{"compound": "gas-phase oxidative-addition pathway from Ir(CH2CHCH2)(CO)3 + NH3 to IrH(CH2CHCH2)(NH2)(CO)3", "method": "PBE0-D3(BJ)//ωB97X-D3(BJ)", "remark": "the same calculation in ωB97M-V missed its lab check on transition metals' reaction enthalpies", "reaction enthalpy at 298 K [kJ/mol]": 100.5}
{"compound": "abstraction reaction SiH3CH3 + OH → SiH3CH2 + H2O in the gas phase", "method": "PBE0-D3(BJ)//ωB97X-D3(BJ)", "reaction enthalpy at 298 K [kJ/mol]": -65.7}
{"compound": "the gas-phase insertion HfI4 + SiCl2 → Hf(SiCl2I)I3", "method": "CCSD(T)//ωB97X-D3(BJ)", "remark": "the same calculation in ωB97M-V missed its lab check on transition metals' reaction enthalpies; the bond is only partly broken in the product", "reaction enthalpy at 298 K [kJ/mol]": -59.1}
{"compound": "gas-phase reaction AlCl2(NHEt) → AlCl2(NH2) + C2H4", "method": "ωB97M(2)//PBE0-D3(BJ)", "remark": "not checked against measurements", "reaction enthalpy at 298 K [kJ/mol]": 65.8}
{"compound": "the gas-phase silylation MoOCl4 + SiH2Cl2 → MoO(SiHCl2)Cl3 + HCl", "method": "PW6B95-D3(BJ)//ωB97X-D3(BJ)", "remark": "not checked against measurements", "reaction enthalpy at 298 K [kJ/mol]": 23.0}
{"compound": "gas-phase reaction CH3CH(CH3)NC(CH3)NC(CH3)CH3 → CH3CH(CH3)NCCH2 + CH3C(CH3)NH", "method": "RPBE//PBE0-D3(BJ)", "remark": "not checked against measurements", "reaction enthalpy at 298 K [kJ/mol]": 80.5}
{"compound": "gas-phase oxidative addition IrCp + SiH4 → IrH(SiH3)Cp", "method": "ωB97M-V//ωB97X-D3(BJ)", "remark": "this method missed its lab check on transition metals' reaction enthalpies; strong spin-orbit coupling is left out", "reaction enthalpy at 298 K [kJ/mol]": -294.1, "Gibbs energy of reaction at 100 °C and 1 bar [kJ/mol]": -235.7, "Gibbs energy of reaction at 200 °C and 1 bar [kJ/mol]": -219.9, "Gibbs energy of reaction at 300 °C and 1 bar [kJ/mol]": -204.2, "Gibbs energy of reaction at 400 °C and 1 bar [kJ/mol]": -188.7}
{"compound": "the gas-phase reaction RhI3 + SiH4 → RhHI2 + SiH3I", "method": "ωB97M(2)//PBE0-D3(BJ)", "remark": "not checked against measurements; a ground state's spin is unsure", "reaction enthalpy at 298 K [kJ/mol]": 1.4}
{"compound": "gas-phase reaction SiBr2(CH3)2 → SiBr2CH3 + CH3", "method": "CCSD(T)//PBE0-D3(BJ)", "remark": "not checked against measurements", "reaction enthalpy at 298 K [kJ/mol]": 381.8}
{"compound": "gas-phase reaction Se(iBu)2 → SeH(iBu) + Me2C=CH2", "method": "r²SCAN-D4//PBE0-D3(BJ)", "remark": "not checked against measurements", "reaction enthalpy at 298 K [kJ/mol]": 74.0}
{"compound": "gas-phase formation of SiHCl2SiCl3 and H2 from SiH2Cl2 and SiHCl3 by silylation", "method": "ωB97M-V//ωB97X-D3(BJ)", "remark": "not checked against measurements", "reaction enthalpy at 298 K [kJ/mol]": 20.3, "Gibbs energy of reaction at 100 °C and 1 bar [kJ/mol]": 35.2, "Gibbs energy of reaction at 200 °C and 1 bar [kJ/mol]": 39.8, "Gibbs energy of reaction at 300 °C and 1 bar [kJ/mol]": 44.2, "Gibbs energy of reaction at 400 °C and 1 bar [kJ/mol]": 48.4}
{"compound": "homogeneous gas-phase protolytic reaction between Zn(CH3)2 and CH3OH producing Zn(CH3O)(CH3) and CH4", "method": "r²SCAN-D4//ωB97X-D3(BJ)", "reaction enthalpy at 298 K [kJ/mol]": -64.7}